First-principles data

wurtzite cadmium monosulfide [#186] by GGA-PBE => ΔEf -0.66 eV/atom; vs observed: formation enthalpy = -161.9 kJ/mol, or -0.839 eV/atom (hexagonal)